DFT results

Crystal	Symmetry	System	Theory	Result	expt.
chromium tantalate (CrTaO4)	I4_1md, No. 109	ion: H, by: interstitial, directions: 3	a learned potential (on structures that it relaxed and DFT didn't)	migration barrier for interstitial H in all three directions, by a learned potential 1.132 eV	-
S2 Se1 Sn1 Tl2	C2/m, No. 12	-	G0W0 with spin-orbit coupling	computed band gap 1.73 eV	-
Te2 W3	I4/mmm, No. 139	-	optB86b-vdW	density 13.17 g/cm³; energy above competing phases 350 meV/atom; states at Fermi level 0.66 per eV per atom	-
N1 Zn3 Zr3	Fd-3m, No. 227	-	DFT (r2SCAN)	elongation of the equilibrium shape 1; flatness of the equilibrium shape 1; mean surface energy of the equilibrium shape 1.89 J/m²; formation energy of a 5 nm particle -0.621 eV per atom; sphericity of the equilibrium shape 0.98	-
Ni1 O4 Te1	P2_1/c, No. 14	ion: O, by: vacancy, directions: 1	a search for hops corrected in HSE06 (with a learned potential, which alone relaxed some or all structures)	migration barrier for O by vacancies along the easiest path, by HSE06 1.82 eV	-
Ba1 La8 O26 Si6 Sr1	P3, No. 143	-	hybrid DFT (HSE06)	computed band gap 6.48 eV	-
TiRh3Zn2	Cmmm	(132) surface	r2SCAN+rVV10	surface energy 2.44 J/m2	-
ferrous oxide (FeO)	I-4m2, No. 119	-	r2SCAN+U	formation energy -1.37 eV/atom	FeO (Fm-3m): formation enthalpy -272 kJ/mol, or -1.41 eV/atom
Heusler Ni2TiIn(110)	-	treated as non-magnetic	DFT-PBEsol	surface energy 1.73 J/m2	-
Ca1 Ge1 N1(111)	P4/nmm, No. 129	-	DFT (r2SCAN)	surface energy 0.71 J/m2	-
TiSn7O16	Immm	-	DFT (r2SCAN)	depth of the self-trapped hole's level 1.37 eV; hole self-trapping energy 0.29 eV	-
thorium germanate (ThGeO4)	I4_1/amd, No. 141	-	DFT (r2SCAN)	depth of the self-trapped hole's level 1.66 eV; hole self-trapping energy 0.425 eV	-
C6 Ta1 Ti5	C2/m, No. 12	-	DFT (r2SCAN)	net magnetic moment 0.00 μB/atom	-
Co2 Ga4 V1	R-3m, No. 166	-	DFT (r2SCAN)	density 7.88 g/cm³; energy above competing phases 52 meV/atom; cohesive energy 3.83 eV/atom; states at Fermi level 0.50 per eV per atom	-
In1 N2 Zr4(001)	Cmcm, No. 63	-	DFT (r2SCAN)	surface energy 1.72 J/m2	-
In1 La2	P6_3/mmc, No. 194	treated as non-magnetic	DFT (r2SCAN)	density 6.62 g/cm³; cohesive energy 3.90 eV/atom; states at Fermi level 1.299 per eV per atom	-